Task: estimate the HSE06 result for CuNiZn2 (space group P4/mmm).
Answer: calculated VBM–CBM gap 0.00 eV

Q: What does PBEsol give for tetragonal Pb6CdS7 (space group I4/mmm, no. 139)?
A: The incompressibility is 56 GPa.

Q: What does revTPSS give for orthorhombic SiGe (space group I212121, no. 24)?
A: The calculated VBM–CBM gap is 0.38 eV.
When Si0.5Ge0.5 (alloy, amorphous) is measured, the optical gap is 1.45 eV (film, hydrogenated a-Si,Ge:H, about 50 at.% Ge, glow discharge, Tauc plot).

Q: What does HSE06 give for Si2TeS3 (space group C2)?
A: The calculated VBM–CBM gap is 3.09 eV.

Task: estimate the r2SCAN+D3(BJ) result for tetragonal Au2BrI (space group P42cm, no. 101).
Answer: E_form -0.24 eV/atom

Task: estimate the HSE06 result for MgAgBi (space group P4/nmm).
Answer: calculated VBM–CBM gap 0.00 eV

Q: What does DD-PBE0 give for HfNBr (space group P4/nmm)?
A: The calculated VBM–CBM gap is 3.55 eV.

Q: What does PBEsol give for monoclinic GdSiO (space group C2/m, no. 12) (+2% uniaxial strain along [11-20])?
A: The frequency of the highest optical mode at Γ in the computed cell is 481.6 cm⁻¹, the maximum atom-resolved spin moment is 6.801 Bohr magnetons, the E_strain is 3.427 meV/atom and the axial stress under uniaxial loading (tensile positive) is 3.155 GPa.

Q: What does PBEsol give for trigonal Hg6SSeTe4 (space group P3m1, no. 156) (remark: without LO-TO splitting)?
A: The ω_max(Γ) is 240 cm⁻¹.

Task: estimate the vdW-DF2 result for monoclinic calcium metavanadate (space group C2/m, no. 12) (+1% uniaxial strain along [001]).
Answer: E_strain 0.139 meV/atom and axial stress under uniaxial loading (tensile positive) 0.593 GPa

Task: estimate the SCAN0 result for tetragonal AgZn2InSe4 (space group I-42m, no. 121) (-4.5% biaxial strain in the (001) plane).
Answer: cell volume per atom 24.0 Å³/atom

Q: What does r²SCAN give for orthorhombic SrPb4S5 (space group Immm, no. 71)?
A: The static dielectric constant ε0 is 151.1.